Simulation summary

At the PBEsol level, hexagonal InAuO2 in P63/mmc shows an energy of formation of -1.00 eV per atom. According to LDA, stannite Cu2CdGeS4 (remark: doubtful: it includes the strain energy of another functional's geometry) has an energy of formation of -0.53 eV per atom. At the PBEsol level, monoclinic Ca2SiO4 in C2/c shows an energy of formation of -3.10 eV per atom. Experiment gives Ca2SiO4 (phase not stated) a formation enthalpy of -2307.5 kJ/mol, or -3.4165 eV/atom (single crystal, 298 K). At the r2SCAN level, Cu2HgBr3I in P1 shows an energy of formation of -0.51 eV per atom. At the PET-MAD-S 1.6+D3(BJ) (machine-learned potential) level, Ga3Al4Sb7 in I-4m2 shows an energy of formation of -0.22 eV per atom. At the rev-vdW-DF2 level, orthorhombic TiZrGe in Ima2 (remark: doubtful: it includes the strain energy of another functional's geometry) shows an energy of formation of -0.58 eV per atom. At the SevenNet-l3i5 (machine-learned potential) level, Rb3Na3As2 in R-3m shows an energy of formation of -0.30 eV per atom. At the LDA level, cubic MgPtIn in F-43m shows an energy of formation of -0.60 eV per atom. At the r2SCAN+D3(BJ) level, rhombohedral CaGeIn4O8 in R3m (remark: doubtful: it includes the strain energy of another functional's geometry) shows an energy of formation of -1.96 eV per atom. According to SCAN, hexagonal Mg7Ga in P-6m2 has an energy of formation of -0.04 eV per atom. According to LDA, orthorhombic Cu2CdVS2Se2 in Fmm2 (remark: doubtful: it includes the strain energy of another functional's geometry) has an energy of formation of -0.46 eV per atom. According to r2SCAN, trigonal Sr3Ag2Sn2P4 in P-3m1 has an energy of formation of -0.57 eV per atom.